Computed values

Within LAK on r2SCAN geometries, an O atom (bonded to 2 In, 1 Ga and 1 Zn; 2.56 Å from the defect) at interstitial H (charge +1; as a hydroxyl; nearest metals In at 2.5 Å, In at 2.5 Å, Zn at 2.6 Å, In at 2.7 Å and In at 2.7 Å) in amorphous InGaZnO4 of low density (4.75 g/cm³) (remark: such values missed their lab check; a learned potential made the glass) is found to have a ¹⁷O quadrupole coupling C_Q (eQV_zz/h) of 3.36 MHz.